Relaxed structures from a DFT study of a neutral As atom on C's site in H-covered diamond(111)

They can include metastable forms and reference structures, such as a clean host or a free molecule. Learned potentials proposed many of the starting structures, and made any amorphous part.

A slab (AsC191H32, net moment 0.1 μB), relaxed in r2SCAN+rVV10 with the first 48 atoms held:
224
Lattice="10.0618 0 0 -5.0309 8.7138 0 0 0 25" pbc="T T F"
H 1.258 0.726 6
H 3.773 0.726 6
H 6.289 0.726 6
H 8.804 0.726 6
H 0 2.905 6
H 2.515 2.905 6
H 5.031 2.905 6
H 7.546 2.905 6
H -1.258 5.083 6
H 1.258 5.083 6
H 3.773 5.083 6
H 6.289 5.083 6
H -2.515 7.261 6
H 0 7.261 6
H 2.515 7.261 6
H 5.031 7.261 6
C 1.258 0.726 7.08
C 3.773 0.726 7.08
C 6.289 0.726 7.08
C 8.804 0.726 7.08
C 0 2.905 7.08
C 2.515 2.905 7.08
C 5.031 2.905 7.08
C 7.546 2.905 7.08
C -1.258 5.083 7.08
C 1.258 5.083 7.08
C 3.773 5.083 7.08
C 6.289 5.083 7.08
C -2.515 7.261 7.08
C 0 7.261 7.08
C 2.515 7.261 7.08
C 5.031 7.261 7.08
C 0 0 7.594
C 2.515 0 7.594
C 5.031 0 7.594
C 7.546 0 7.594
C -1.258 2.179 7.594
C 1.258 2.179 7.594
C 3.773 2.179 7.594
C 6.289 2.179 7.594
C -2.515 4.357 7.594
C 0 4.357 7.594
C 2.515 4.357 7.594
C 5.031 4.357 7.594
C -3.773 6.535 7.594
C -1.258 6.535 7.594
C 1.258 6.535 7.594
C 3.773 6.535 7.594
C 7.546 -0.001 9.141
C 1.239 2.189 9.106
C 3.792 2.19 9.106
C 6.292 2.179 9.142
C 8.801 2.179 9.142
C -2.516 4.357 9.143
C -0.002 4.36 9.142
C 2.515 4.364 9.141
C 5.033 4.36 9.142
C -1.256 6.532 9.142
C 1.258 6.536 9.141
C 3.773 6.536 9.141
C 6.287 6.532 9.142
C -2.515 8.692 9.106
C 0.006 8.71 9.141
C 5.025 8.71 9.141
C 2.515 1.452 9.464
C -0.009 1.446 9.659
C 5.04 1.446 9.659
C 7.546 1.451 9.661
C -1.258 3.631 9.662
C 1.258 3.642 9.659
C 3.772 3.642 9.659
C 6.289 3.631 9.662
C -2.515 5.809 9.662
C 0.001 5.81 9.661
C 2.515 5.814 9.66
C 5.029 5.81 9.661
C -3.783 7.983 9.659
C -1.248 7.983 9.659
C 1.262 7.985 9.66
C 3.769 7.985 9.66
C -0.056 1.444 11.221
C 5.087 1.444 11.22
As 2.515 1.452 11.223
C 7.546 1.451 11.213
C -1.261 3.633 11.212
C 6.292 3.633 11.212
C 1.237 3.683 11.22
C 3.794 3.683 11.22
C -2.516 5.805 11.212
C 0.001 5.81 11.213
C 2.515 5.818 11.21
C 5.029 5.81 11.213
C -3.809 7.944 11.221
C -1.222 7.944 11.22
C 1.266 7.983 11.21
C 3.765 7.983 11.21
C 6.318 0.725 11.732
C 8.775 0.725 11.731
C -0.009 2.91 11.738
C 5.04 2.91 11.738
C 7.546 2.905 11.73
C -1.258 5.083 11.73
C 1.244 5.109 11.731
C 3.787 5.109 11.731
C 6.289 5.083 11.73
C 0.016 7.237 11.731
C 5.015 7.237 11.732
C -2.515 7.251 11.738
C 2.515 7.261 11.729
C 1.079 0.623 11.809
C 3.952 0.623 11.809
C 2.515 3.111 11.809
C 1.221 0.705 13.324
C 3.81 0.705 13.324
C 6.298 0.725 13.286
C 8.795 0.725 13.286
C -0.006 2.908 13.283
C 2.515 2.947 13.324
C 5.037 2.908 13.283
C 7.546 2.906 13.277
C -1.259 5.083 13.278
C 1.254 5.092 13.286
C 3.776 5.092 13.286
C 6.29 5.083 13.277
C -2.516 7.254 13.283
C 0.006 7.254 13.286
C 2.515 7.261 13.281
C 5.025 7.254 13.286
C 1.248 2.184 13.804
C 3.783 2.184 13.804
C 6.293 2.179 13.797
C 8.8 2.179 13.797
C -2.515 4.357 13.793
C -0.002 4.36 13.797
C 2.515 4.38 13.828
C 5.033 4.36 13.797
C -1.256 6.532 13.797
C 1.259 6.536 13.803
C 3.771 6.536 13.803
C 6.287 6.532 13.797
C -2.515 8.702 13.804
C 0.02 8.702 13.828
C 2.515 8.712 13.803
C 5.011 8.702 13.828
C 1.255 2.18 15.345
C 3.776 2.18 15.345
C 6.29 2.179 15.341
C 8.802 2.179 15.341
C -2.516 4.357 15.338
C -0.001 4.358 15.341
C 5.032 4.358 15.341
C -1.257 6.534 15.341
C 1.259 6.536 15.348
C 3.772 6.536 15.348
C 6.288 6.534 15.341
C -2.516 8.711 15.345
C 2.515 8.712 15.348
C 2.515 4.369 15.358
C 0.011 8.708 15.358
C 5.02 8.708 15.357
C -0.004 1.452 15.859
C 2.515 1.452 15.854
C 5.035 1.452 15.859
C 7.546 1.452 15.857
C -1.259 3.631 15.853
C 1.256 3.634 15.859
C 3.775 3.634 15.859
C 6.29 3.631 15.853
C -2.515 5.808 15.853
C 0 5.809 15.857
C 2.515 5.814 15.868
C 5.031 5.809 15.857
C -3.775 7.985 15.859
C -1.256 7.985 15.859
C 1.262 7.985 15.868
C 3.769 7.985 15.869
C -0.001 1.453 17.405
C 2.515 1.452 17.402
C 5.032 1.453 17.406
C 7.546 1.453 17.405
C -1.258 3.631 17.401
C 1.256 3.631 17.405
C 3.774 3.631 17.406
C 6.289 3.631 17.402
C -2.516 5.809 17.401
C -0.001 5.809 17.405
C 2.515 5.812 17.414
C 5.031 5.809 17.405
C -3.773 7.986 17.406
C -1.258 7.986 17.406
C 1.26 7.987 17.414
C 3.771 7.987 17.414
C 1.258 0.726 17.891
C 3.773 0.726 17.891
C 6.289 0.728 17.896
C 8.804 0.727 17.896
C -0.001 2.905 17.892
C 2.515 2.905 17.891
C 5.032 2.905 17.893
C 7.546 2.906 17.89
C -1.259 5.083 17.89
C 1.256 5.083 17.896
C 3.774 5.083 17.896
C 6.289 5.083 17.89
C -2.515 7.26 17.892
C -0.001 7.261 17.896
C 2.515 7.262 17.907
C 5.032 7.26 17.896
H 1.26 0.727 18.994
H 3.771 0.727 18.994
H 6.289 0.733 18.998
H 8.804 0.733 18.998
H -0.003 2.907 18.995
H 2.515 2.902 18.993
H 5.034 2.906 18.995
H 7.546 2.908 18.993
H -1.26 5.082 18.993
H 1.252 5.08 18.998
H 3.779 5.081 18.998
H 6.291 5.082 18.993
H -2.516 7.258 18.995
H -0.005 7.258 18.998
H 2.515 7.262 19.009
H 5.036 7.258 18.998

A slab (AsC191H31), relaxed in r2SCAN+rVV10 with the first 48 atoms held:
223
Lattice="10.0618 0 0 -5.0309 8.7138 0 0 0 25" pbc="T T F"
H 1.258 0.726 6
H 3.773 0.726 6
H 6.289 0.726 6
H 8.804 0.726 6
H 0 2.905 6
H 2.515 2.905 6
H 5.031 2.905 6
H 7.546 2.905 6
H -1.258 5.083 6
H 1.258 5.083 6
H 3.773 5.083 6
H 6.289 5.083 6
H -2.515 7.261 6
H 0 7.261 6
H 2.515 7.261 6
H 5.031 7.261 6
C 1.258 0.726 7.08
C 3.773 0.726 7.08
C 6.289 0.726 7.08
C 8.804 0.726 7.08
C 0 2.905 7.08
C 2.515 2.905 7.08
C 5.031 2.905 7.08
C 7.546 2.905 7.08
C -1.258 5.083 7.08
C 1.258 5.083 7.08
C 3.773 5.083 7.08
C 6.289 5.083 7.08
C -2.515 7.261 7.08
C 0 7.261 7.08
C 2.515 7.261 7.08
C 5.031 7.261 7.08
C 0 0 7.594
C 2.515 0 7.594
C 5.031 0 7.594
C 7.546 0 7.594
C -1.258 2.179 7.594
C 1.258 2.179 7.594
C 3.773 2.179 7.594
C 6.289 2.179 7.594
C -2.515 4.357 7.594
C 0 4.357 7.594
C 2.515 4.357 7.594
C 5.031 4.357 7.594
C -3.773 6.535 7.594
C -1.258 6.535 7.594
C 1.258 6.535 7.594
C 3.773 6.535 7.594
C 0 0 9.133
C 2.515 0 9.134
C 5.031 0 9.133
C 7.546 0 9.133
C -1.258 2.178 9.133
C 1.258 2.179 9.134
C 3.773 2.179 9.134
C 6.288 2.178 9.133
C -2.515 4.357 9.134
C 0 4.357 9.134
C 2.515 4.357 9.134
C 5.031 4.357 9.134
C -3.773 6.536 9.134
C -1.258 6.536 9.134
C 1.258 6.535 9.133
C 3.773 6.535 9.133
C 0 1.453 9.647
C 2.515 1.453 9.648
C 5.031 1.453 9.647
C 7.546 1.452 9.646
C -1.257 3.63 9.647
C 1.258 3.631 9.648
C 3.773 3.63 9.648
C 6.288 3.63 9.647
C -2.515 5.809 9.646
C 0.001 5.809 9.647
C 2.515 5.809 9.647
C 5.03 5.809 9.647
C -3.773 7.988 9.647
C -1.258 7.988 9.647
C 1.258 7.988 9.646
C 3.773 7.988 9.646
C 0.001 1.453 11.188
C 2.515 1.453 11.19
C 5.03 1.453 11.188
C 7.546 1.452 11.186
C -1.257 3.63 11.187
C 1.259 3.63 11.19
C 3.772 3.63 11.19
C 6.288 3.63 11.187
C -2.515 5.809 11.186
C 0.001 5.809 11.187
C 2.515 5.809 11.188
C 5.03 5.809 11.187
C -3.773 7.989 11.187
C -1.258 7.989 11.187
C 1.258 7.988 11.186
C 3.773 7.988 11.186
C 1.258 0.728 11.703
C 3.773 0.728 11.703
C 6.289 0.726 11.699
C 8.804 0.726 11.699
C 0.002 2.904 11.703
C 2.515 2.905 11.706
C 5.029 2.904 11.703
C 7.546 2.904 11.699
C -1.257 5.082 11.699
C 1.259 5.082 11.703
C 3.772 5.082 11.703
C 6.288 5.082 11.699
C -2.515 7.263 11.699
C 0.001 7.262 11.699
C 2.515 7.261 11.699
C 5.03 7.262 11.699
C 1.258 0.728 13.245
C 3.773 0.728 13.245
C 6.289 0.726 13.239
C 8.804 0.726 13.239
C 0.002 2.904 13.245
C 5.029 2.904 13.245
C 7.546 2.904 13.238
C -1.257 5.083 13.236
C 1.259 5.082 13.245
C 3.772 5.082 13.245
C 6.288 5.083 13.236
C -2.515 7.263 13.236
C 0.001 7.262 13.238
C 2.515 7.261 13.239
C 5.03 7.262 13.238
C 2.515 2.905 13.251
C -2.515 4.357 13.746
C -3.773 6.535 13.746
C -1.258 6.535 13.746
C -0.001 0.001 13.753
C 2.515 0.002 13.755
C 5.031 0.001 13.753
C 7.546 0 13.751
C -1.257 2.178 13.753
C 1.26 2.18 13.768
C 3.771 2.18 13.768
C 6.288 2.178 13.753
C 0.001 4.356 13.755
C 2.515 4.354 13.768
C 5.03 4.356 13.755
C 1.259 6.535 13.753
C 3.772 6.535 13.753
C 5.032 0 15.292
C 7.546 0 15.291
C 10.061 0 15.292
C 1.259 2.179 15.321
C 3.772 2.179 15.321
C 6.289 2.178 15.292
C 8.803 2.178 15.292
C -2.515 4.358 15.281
C -0.002 4.358 15.295
C 2.515 4.355 15.321
C 5.032 4.358 15.295
C -3.772 6.535 15.281
C -1.259 6.535 15.281
C 1.258 6.536 15.292
C 3.773 6.536 15.292
C -2.515 8.712 15.295
C 2.515 1.45 15.839
C -0.002 1.451 15.812
C 5.033 1.451 15.812
C 7.546 1.451 15.804
C -1.263 3.632 15.797
C 1.255 3.632 15.839
C 3.776 3.632 15.839
C 6.294 3.632 15.797
C -2.515 5.809 15.794
C -0.004 5.814 15.797
C 2.515 5.811 15.812
C 5.035 5.814 15.797
C -3.775 7.982 15.797
C -1.256 7.982 15.797
C 1.259 7.988 15.804
C 3.772 7.988 15.804
C 7.546 1.452 17.35
C -1.284 3.633 17.338
C 6.315 3.633 17.338
C -2.515 5.809 17.341
C -0.015 5.831 17.338
C 5.046 5.831 17.338
C -3.784 7.964 17.338
C -1.247 7.964 17.338
C 1.258 7.988 17.35
C 3.773 7.988 17.35
C 2.515 1.332 17.387
C -0.008 1.448 17.356
C 5.039 1.448 17.356
C 1.153 3.691 17.387
C 3.878 3.691 17.387
C 2.515 5.818 17.356
C 1.239 0.667 17.842
C 3.792 0.667 17.842
C 6.293 0.724 17.84
C 8.8 0.724 17.84
C -0.06 2.917 17.842
C 5.091 2.917 17.842
C 7.546 2.909 17.829
C -1.266 5.088 17.827
C 1.216 5.129 17.842
C 3.815 5.129 17.842
C 6.297 5.088 17.827
C -2.515 7.252 17.827
C -0.004 7.259 17.829
C 2.515 7.266 17.84
C 5.035 7.259 17.829
As 2.515 2.905 18.438
H 1.215 0.636 18.946
H 3.816 0.636 18.946
H 6.296 0.722 18.944
H 8.796 0.722 18.944
H -0.1 2.913 18.946
H 5.131 2.913 18.946
H 7.546 2.917 18.933
H -1.264 5.087 18.932
H 6.295 5.086 18.932
H 1.2 5.165 18.946
H 3.83 5.165 18.946
H -2.515 7.255 18.932
H -0.011 7.255 18.933
H 2.515 7.27 18.944
H 5.042 7.255 18.933
